Sc3P2 (space group Pnma) was studied in r2SCAN+rVV10, where its magnetic moment equals 0.0 μB per atom.
Within r2SCAN, Cs2GeF6 (space group Fm-3m, No. 225) is found to have a magnetic moment of 0.0 μB per atom.
Ba4SiAs4 (space group P-43n) was studied in r2SCAN+rVV10, where its magnetic moment equals 0.0 μB per atom.
ZnBeSi2N4 (space group Pc, No. 7) was studied in r2SCAN, where its magnetic moment equals 0.0 μB per atom.
Within r2SCAN, gudmundite (FeSbS) is found to have a magnetic moment of 0.0 μB per atom.
magnesiochromite (MgCr2O4) was studied in r2SCAN, where its magnetic moment equals 0.0 μB per atom.
Within r2SCAN, HfZr3N2 (space group P-3m1, No. 164) (remark: the magnetic order is undecided) is found to have a magnetic moment of 0.1 μB per atom.
Within r2SCAN, AgCuNiSnO4 (space group P2/m, No. 10) is found to have a magnetic moment of 0.0 μB per atom.
InSe2 (space group C2/m, No. 12) was studied in HSE06+D3, where its magnetic moment equals 0.0 μB per atom.
Within r2SCAN+rVV10, La4Sb2Te (space group I-42d, No. 122) is found to have a magnetic moment of 0.0 μB per atom.
Within r2SCAN, huttonite (ThSiO4) is found to have a magnetic moment of 0.0 μB per atom.
Mn4FeGe (space group C2/m, No. 12) was studied in r2SCAN, where its magnetic moment equals 0.0 μB per atom.
K2Mg2Be3F12 (space group P213) was studied in r2SCAN, where its magnetic moment equals 0.0 μB per atom.
LuCuW2O8 (space group P2/c) was studied in r2SCAN+rVV10, where its magnetic moment equals 0.0 μB per atom.
MgZr2N (space group R-3m, No. 166) was studied in r2SCAN, where its magnetic moment equals 0.0 μB per atom.
Hf2SbO2 (space group I4/mmm) was studied in r2SCAN, where its magnetic moment equals 0.0 μB per atom.
TaMo2Be2 (space group P4/mbm, No. 127) was studied in r2SCAN, where its magnetic moment equals 0.0 μB per atom.
Within r2SCAN+rVV10, InBi2Te (space group P4/mmm, No. 123) is found to have a magnetic moment of 0.0 μB per atom.
Within r2SCAN, HfTa3C2 (space group P3m1, No. 156) (remark: the magnetic order is undecided) is found to have a magnetic moment of 0.0 μB per atom.
Mn3Cu5 (space group Cmmm) was studied in r2SCAN, where its magnetic moment equals 0.0 μB per atom.
Dy2MnTcO6 (space group P21/c, No. 14) was studied in r2SCAN+U (remark: 4f moments left out), where its magnetic moment equals 0.2 μB per atom.
MnFeCo6 (space group P4/mmm) was studied in r2SCAN, where its magnetic moment equals 2.2 μB per atom.
NiCd (space group P4/mmm) was studied in r2SCAN, where its magnetic moment equals 0.0 μB per atom.
Tb3Sb5O12 (space group I-43m, No. 217) was studied in r2SCAN (remark: 4f moments left out), where its magnetic moment equals 0.0 μB per atom.